{"compound": "hydroxylated α-phase Al₂O₃(0001) at 15.3 bridging OH per nm²", "system": "reaction O-Ta(NtBu)(NEt2)2* + H2O → O-Ta(NtBu)(NEt2)(OH)* + HNEt2 (co-reactant's ligand exchange; following O-H* + Ta(NtBu)(NEt2)3 → O-Ta(NtBu)(NEt2)2* + HNEt2; the grafted Ta is bonded to one O and two OH of the surface), cell area 1.37 nm²", "method": "r²SCAN+rVV10", "remark": "charges from the smooth valence density", "QTAIM charge on the reacting Ta atom at the transition state [e]": 2.57, "QTAIM charge on the reacting N atom at the transition state [e]": -1.28, "QTAIM charge on the reacting O atom at the transition state [e]": -1.28, "QTAIM charge on the reacting H atom at the transition state [e]": 0.56}